{"compound": "lithium niobite (LiNbO2)", "system": "W substituting for Li, 1 in 8", "method": "r²SCAN", "total spin magnetic moment of the cell [μB]": 1}
{"compound": "CdSnWO6", "space_group": "P42nm", "system": "neutral Cd vacancy, 36-atom cell", "method": "LDA", "remark": "doubtful: the moment doesn't fit the electron count, so bands are partly filled on this k-mesh", "total spin magnetic moment of the cell [μB]": 1.798, "maximum site-projected spin moment [μB]": 0.319}
{"compound": "CN5H4Cl", "space_group": "Cc", "system": "Te substituting for Cl, 1 in 4", "method": "rMS-RPBEl", "total spin magnetic moment of the cell [μB]": 1, "maximum site-projected spin moment [μB]": 0.265}
{"compound": "TiVO4", "space_group": "Pca21", "system": "Cr substituting for V, 25% Cr", "method": "PBEsol", "total spin magnetic moment of the cell [μB]": 5, "maximum site-projected spin moment [μB]": 2.229}
{"compound": "Ag6TeO6", "space_group": "R-3", "system": "neutral Ag vacancy, 26-atom cell", "method": "r²SCAN", "remark": "doubtful: the moment doesn't fit the electron count, so bands are partly filled on this k-mesh", "total spin magnetic moment of the cell [μB]": 0.806, "maximum site-projected spin moment [μB]": 0.058}
{"compound": "Ca2LaTaO6", "space_group": "R-3", "system": "neutral La on the Ca site, 30-atom cell", "method": "r2SCAN+D3(BJ)-ATM", "total spin magnetic moment of the cell [μB]": 1, "maximum site-projected spin moment [μB]": 0.371}
{"compound": "Sn3Br2I4", "space_group": "P-3m1", "system": "In substituting for Sn (next to 3 Br and 3 I), 1 in 12", "method": "r2SCAN+rVV10", "remark": "doubtful: the moment doesn't fit the electron count, so bands are partly filled on this k-mesh", "total spin magnetic moment of the cell [μB]": 0.778, "maximum site-projected spin moment [μB]": 0.281}
{"compound": "Sc2TiO5", "space_group": "Cmc2_1", "system": "Ca substituting for Sc (site 1 of 2), 1 in 12", "method": "LDA+U", "total spin magnetic moment of the cell [μB]": 1, "maximum site-projected spin moment [μB]": 0.466}
{"compound": "WMoSe2Te2", "space_group": "P3m1", "system": "Bi substituting for Te (site 2 of 4), 1 in 12", "method": "rev-vdW-DF2", "remark": "doubtful", "total spin magnetic moment of the cell [μB]": 0.187, "maximum site-projected spin moment [μB]": 0.026}
{"compound": "Mg3Zn5S7Se", "space_group": "P3m1", "system": "neutral Mg vacancy (site 1 of 3), 48-atom cell", "method": "r²SCAN", "remark": "doubtful: the moment doesn't fit the electron count, so bands are partly filled on this k-mesh", "total spin magnetic moment of the cell [μB]": 1.75, "maximum site-projected spin moment [μB]": 0.237}
{"compound": "α-quartz SiO2", "space_group": "P3221", "system": "Cd substituting for Si, 1 in 18", "method": "PBEsol", "total spin magnetic moment of the cell [μB]": 2, "maximum site-projected spin moment [μB]": 0.297}
{"compound": "W3MoSeTe7", "space_group": "P3m1", "system": "Bi substituting for Te (site 3 of 7), 1 in 21", "method": "r²SCAN", "remark": "doubtful: the moment doesn't fit the electron count, so bands are partly filled on this k-mesh", "total spin magnetic moment of the cell [μB]": 0.611, "maximum site-projected spin moment [μB]": 0.124}
{"compound": "Sr3Cd2P4", "space_group": "C2/m", "system": "Ge substituting for P (8-fold site), 1 in 16", "method": "PBEsol", "remark": "doubtful", "total spin magnetic moment of the cell [μB]": 0.234, "maximum site-projected spin moment [μB]": 0.018}
{"compound": "sillimanite (Al2SiO5)", "system": "As substituting for O (next to 1 Si), 1 in 20", "method": "PBEsol", "remark": "doubtful", "total spin magnetic moment of the cell [μB]": 0.500, "maximum site-projected spin moment [μB]": 0.166}
{"compound": "NaVO2F2", "space_group": "P2_1", "system": "Ti substituting for vanadium, 1 in 4", "method": "PBEsol", "total spin magnetic moment of the cell [μB]": 1, "maximum site-projected spin moment [μB]": 0.583}
{"compound": "rock salt SrPo", "system": "As substituting for Po, 1 in 16", "method": "r²SCAN", "remark": "doubtful", "total spin magnetic moment of the cell [μB]": 0.250, "maximum site-projected spin moment [μB]": 0.144}